[r²SCAN] ZrTi2N (Cmmm): TCR at 300 K = 0.43 % per K, ρ(77 K) = 1.8 μΩ·cm, lowest 8 nm nanowire resistivity among the three axes at 300 K = 30 μΩ·cm, current-weighted MFP at 300 K = 9.8 nm, transport relaxation time τtr (Drude model, 300 K) = 19 fs, electronic thermal conductivity from the Wiedemann–Franz law at 300 K = 36 W/mK
[r²SCAN] hexagonal Nd2 Rh1 Si3 (#191): TCR at 300 K = 0.37 % per K, ρ(77 K) = 6.9 μΩ·cm, lowest 8 nm nanowire resistivity among the three axes at 300 K = 76 μΩ·cm, current-weighted MFP at 300 K = 7.1 nm, transport relaxation time τtr (Drude model, 300 K) = 11 fs, electronic thermal conductivity from the Wiedemann–Franz law at 300 K = 16 W/mK
[r²SCAN] tetragonal La1 Rh2 Sn2 (#129): TCR at 300 K = 0.34 % per K, ρ(77 K) = 8.6 μΩ·cm, lowest 8 nm nanowire resistivity among the three axes at 300 K = 42 μΩ·cm, current-weighted MFP at 300 K = 3.8 nm, transport relaxation time τtr (Drude model, 300 K) = 7.5 fs, electronic thermal conductivity from the Wiedemann–Franz law at 300 K = 18 W/mK
[r²SCAN] TiCuGe (Pnma): TCR at 300 K = 0.37 % per K, ρ(77 K) = 7.9 μΩ·cm, lowest 8 nm nanowire resistivity among the three axes at 300 K = 53 μΩ·cm, current-weighted MFP at 300 K = 3.7 nm, transport relaxation time τtr (Drude model, 300 K) = 13 fs, electronic thermal conductivity from the Wiedemann–Franz law at 300 K = 13 W/mK
[r²SCAN] Ca3Mg4Ga4 (Immm): TCR at 300 K = 0.36 % per K, ρ(77 K) = 5.9 μΩ·cm, lowest 8 nm nanowire resistivity among the three axes at 300 K = 45 μΩ·cm, current-weighted MFP at 300 K = 5.7 nm, transport relaxation time τtr (Drude model, 300 K) = 9.6 fs, electronic thermal conductivity from the Wiedemann–Franz law at 300 K = 22 W/mK
[r²SCAN] trigonal Ba1 La2 Te3 (#164): TCR at 300 K = 0.34 % per K, ρ(77 K) = 12 μΩ·cm, lowest 8 nm nanowire resistivity among the three axes at 300 K = 75 μΩ·cm, current-weighted MFP at 300 K = 6.4 nm, transport relaxation time τtr (Drude model, 300 K) = 12 fs, electronic thermal conductivity from the Wiedemann–Franz law at 300 K = 13 W/mK
[PBEsol+SOC] kotulskite (PdTe) (P63/mmc): TCR at 300 K = 0.34 % per K, ρ(77 K) = 5.7 μΩ·cm, lowest 8 nm nanowire resistivity among the three axes at 300 K = 33 μΩ·cm, current-weighted MFP at 300 K = 4.8 nm, transport relaxation time τtr (Drude model, 300 K) = 5.8 fs, electronic thermal conductivity from the Wiedemann–Franz law at 300 K = 27 W/mK
[r²SCAN] half-Heusler MgNiBi: TCR at 300 K = 0.36 % per K, ρ(77 K) = 1.7 μΩ·cm, lowest 8 nm nanowire resistivity among the three axes at 300 K = 23 μΩ·cm, current-weighted MFP at 300 K = 12 nm, transport relaxation time τtr (Drude model, 300 K) = 15 fs, electronic thermal conductivity from the Wiedemann–Franz law at 300 K = 74 W/mK
[PBEsol+SOC] L11 PtCu (R-3m): TCR at 300 K = 0.36 % per K, ρ(77 K) = 0.68 μΩ·cm, lowest 8 nm nanowire resistivity among the three axes at 300 K = 8.3 μΩ·cm, current-weighted MFP at 300 K = 24 nm, transport relaxation time τtr (Drude model, 300 K) = 29 fs, electronic thermal conductivity from the Wiedemann–Franz law at 300 K = 180 W/mK
[PBEsol+SOC] hexagonal Al2 Hf6 Pt1 (#189): TCR at 300 K = 0.34 % per K, ρ(77 K) = 23 μΩ·cm, lowest 8 nm nanowire resistivity among the three axes at 300 K = 52 μΩ·cm, current-weighted MFP at 300 K = 1.7 nm, transport relaxation time τtr (Drude model, 300 K) = 3.5 fs, electronic thermal conductivity from the Wiedemann–Franz law at 300 K = 7.1 W/mK
[r²SCAN] tetragonal Ag2 Si2 Sm1 (#139): TCR at 300 K = 0.37 % per K, ρ(77 K) = 1.8 μΩ·cm, lowest 8 nm nanowire resistivity among the three axes at 300 K = 37 μΩ·cm, current-weighted MFP at 300 K = 19 nm, transport relaxation time τtr (Drude model, 300 K) = 21 fs, electronic thermal conductivity from the Wiedemann–Franz law at 300 K = 61 W/mK
[r²SCAN] trigonal Ga2 Pt2 Sc1 Y1 (#164): TCR at 300 K = 0.35 % per K, ρ(77 K) = 6.3 μΩ·cm, lowest 8 nm nanowire resistivity among the three axes at 300 K = 35 μΩ·cm, current-weighted MFP at 300 K = 4.9 nm, transport relaxation time τtr (Drude model, 300 K) = 6.4 fs, electronic thermal conductivity from the Wiedemann–Franz law at 300 K = 24 W/mK
[r²SCAN] orthorhombic B1 Ir1 (#63): TCR at 300 K = 0.40 % per K, ρ(77 K) = 1.8 μΩ·cm, lowest 8 nm nanowire resistivity among the three axes at 300 K = 23 μΩ·cm, current-weighted MFP at 300 K = 33 nm, transport relaxation time τtr (Drude model, 300 K) = 34 fs, electronic thermal conductivity from the Wiedemann–Franz law at 300 K = 68 W/mK
[r²SCAN] orthorhombic B1 Nb1 Ni1 (#63): TCR at 300 K = 0.39 % per K, ρ(77 K) = 3.6 μΩ·cm, lowest 8 nm nanowire resistivity among the three axes at 300 K = 34 μΩ·cm, current-weighted MFP at 300 K = 6.8 nm, transport relaxation time τtr (Drude model, 300 K) = 15 fs, electronic thermal conductivity from the Wiedemann–Franz law at 300 K = 26 W/mK
[r²SCAN] Y3Rh2PdSn3 (P-62m): TCR at 300 K = 0.35 % per K, ρ(77 K) = 6.2 μΩ·cm, lowest 8 nm nanowire resistivity among the three axes at 300 K = 26 μΩ·cm, current-weighted MFP at 300 K = 8.1 nm, transport relaxation time τtr (Drude model, 300 K) = 13 fs, electronic thermal conductivity from the Wiedemann–Franz law at 300 K = 23 W/mK
[r²SCAN] tetragonal Au4 Cd2 Sr1 (#139): TCR at 300 K = 0.34 % per K, ρ(77 K) = 3.1 μΩ·cm, lowest 8 nm nanowire resistivity among the three axes at 300 K = 31 μΩ·cm, current-weighted MFP at 300 K = 13 nm, transport relaxation time τtr (Drude model, 300 K) = 12 fs, electronic thermal conductivity from the Wiedemann–Franz law at 300 K = 53 W/mK
[r²SCAN] orthorhombic Al1 La1 (#63): TCR at 300 K = 0.35 % per K, ρ(77 K) = 8.7 μΩ·cm, lowest 8 nm nanowire resistivity among the three axes at 300 K = 52 μΩ·cm, current-weighted MFP at 300 K = 7.9 nm, transport relaxation time τtr (Drude model, 300 K) = 17 fs, electronic thermal conductivity from the Wiedemann–Franz law at 300 K = 16 W/mK
[r²SCAN] tetragonal Nb1 Si2 Ti2 (#127): TCR at 300 K = 0.41 % per K, ρ(77 K) = 1.6 μΩ·cm, lowest 8 nm nanowire resistivity among the three axes at 300 K = 33 μΩ·cm, current-weighted MFP at 300 K = 9.5 nm, transport relaxation time τtr (Drude model, 300 K) = 21 fs, electronic thermal conductivity from the Wiedemann–Franz law at 300 K = 38 W/mK
[PBEsol+SOC] C15 SrPt2: TCR at 300 K = 0.35 % per K, ρ(77 K) = 6.3 μΩ·cm, lowest 8 nm nanowire resistivity among the three axes at 300 K = 52 μΩ·cm, current-weighted MFP at 300 K = 5.6 nm, transport relaxation time τtr (Drude model, 300 K) = 9.7 fs, electronic thermal conductivity from the Wiedemann–Franz law at 300 K = 24 W/mK
[r²SCAN] hexagonal Au1 Bi1 Yb1 (#186): TCR at 300 K = 0.34 % per K, ρ(77 K) = 20 μΩ·cm, current-weighted MFP at 300 K = 13 nm, transport relaxation time τtr (Drude model, 300 K) = 19 fs, electronic thermal conductivity from the Wiedemann–Franz law at 300 K = 8.5 W/mK, Drude plasma energy = 1.7 eV
[r²SCAN] MgPd6Bi (P4/mmm): TCR at 300 K = 0.35 % per K, ρ(77 K) = 3.8 μΩ·cm, lowest 8 nm nanowire resistivity among the three axes at 300 K = 36 μΩ·cm, current-weighted MFP at 300 K = 12 nm, transport relaxation time τtr (Drude model, 300 K) = 16 fs, electronic thermal conductivity from the Wiedemann–Franz law at 300 K = 39 W/mK
[r²SCAN] PrRu3B2 (P6/mmm): TCR at 300 K = 0.37 % per K, ρ(77 K) = 5.7 μΩ·cm, lowest 8 nm nanowire resistivity among the three axes at 300 K = 31 μΩ·cm, current-weighted MFP at 300 K = 3.5 nm, transport relaxation time τtr (Drude model, 300 K) = 6.8 fs, electronic thermal conductivity from the Wiedemann–Franz law at 300 K = 21 W/mK
[PBEsol+SOC] orthorhombic Ti1 W3 (#71): TCR at 300 K = 0.38 % per K, ρ(77 K) = 1.4 μΩ·cm, lowest 8 nm nanowire resistivity among the three axes at 300 K = 18 μΩ·cm, current-weighted MFP at 300 K = 9.4 nm, transport relaxation time τtr (Drude model, 300 K) = 14 fs, electronic thermal conductivity from the Wiedemann–Franz law at 300 K = 62 W/mK
[GGA-PBEsol] orthorhombic Ca3 Ni3 Si2 (#62): TCR at 300 K = 0.37 % per K, ρ(77 K) = 6.9 μΩ·cm, lowest 8 nm nanowire resistivity among the three axes at 300 K = 34 μΩ·cm, current-weighted MFP at 300 K = 5.5 nm, transport relaxation time τtr (Drude model, 300 K) = 17 fs, electronic thermal conductivity from the Wiedemann–Franz law at 300 K = 15 W/mK
[PBEsol+SOC] IrAl4Ge (I41/amd): TCR at 300 K = 0.38 % per K, ρ(77 K) = 2.4 μΩ·cm, lowest 8 nm nanowire resistivity among the three axes at 300 K = 45 μΩ·cm, current-weighted MFP at 300 K = 11 nm, transport relaxation time τtr (Drude model, 300 K) = 13 fs, electronic thermal conductivity from the Wiedemann–Franz law at 300 K = 41 W/mK
[r²SCAN] orthorhombic Ni1 Sn6 Tm2 (#65): TCR at 300 K = 0.35 % per K, ρ(77 K) = 3.2 μΩ·cm, lowest 8 nm nanowire resistivity among the three axes at 300 K = 26 μΩ·cm, current-weighted MFP at 300 K = 12 nm, transport relaxation time τtr (Drude model, 300 K) = 13 fs, electronic thermal conductivity from the Wiedemann–Franz law at 300 K = 43 W/mK
[PBEsol+SOC] Sc5Bi4Te (I4/m): TCR at 300 K = 0.36 % per K, ρ(77 K) = 4.3 μΩ·cm, lowest 8 nm nanowire resistivity among the three axes at 300 K = 46 μΩ·cm, current-weighted MFP at 300 K = 10 nm, transport relaxation time τtr (Drude model, 300 K) = 19 fs, electronic thermal conductivity from the Wiedemann–Franz law at 300 K = 27 W/mK
[r²SCAN] HfTa2C3 (Immm): TCR at 300 K = 0.42 % per K, ρ(77 K) = 2.6 μΩ·cm, lowest 8 nm nanowire resistivity among the three axes at 300 K = 24 μΩ·cm, current-weighted MFP at 300 K = 5.4 nm, transport relaxation time τtr (Drude model, 300 K) = 5.8 fs, electronic thermal conductivity from the Wiedemann–Franz law at 300 K = 40 W/mK
[PBEsol+SOC] Mg2Rh4GaSn (P4/mmm): TCR at 300 K = 0.37 % per K, ρ(77 K) = 0.63 μΩ·cm, lowest 8 nm nanowire resistivity among the three axes at 300 K = 33 μΩ·cm, current-weighted MFP at 300 K = 56 nm, transport relaxation time τtr (Drude model, 300 K) = 60 fs, electronic thermal conductivity from the Wiedemann–Franz law at 300 K = 170 W/mK
[PBEsol+SOC] tetragonal Hf1 In1 Rh4 Zn2 (#123): TCR at 300 K = 0.36 % per K, ρ(77 K) = 1.4 μΩ·cm, lowest 8 nm nanowire resistivity among the three axes at 300 K = 22 μΩ·cm, current-weighted MFP at 300 K = 36 nm, transport relaxation time τtr (Drude model, 300 K) = 48 fs, electronic thermal conductivity from the Wiedemann–Franz law at 300 K = 89 W/mK